{"compound": "Pb6STe5(10-10) surface", "space_group": "P-3m1", "system": "film thickness 7.8 Å", "method": "r²SCAN", "electron affinity χ [eV]": 4.13}
{"compound": "AuGaPd2Sc4", "space_group": "R-3m", "method": "r²SCAN", "unit-cell edge length a [angstrom]": 4.704, "c-axis length [angstrom]": 23.21, "crystal density [g/cm³]": 7.385, "average nearest-neighbor distance ⟨d_NN⟩ [angstrom]": 2.833, "minimum distance between any two atoms [angstrom]": 2.783}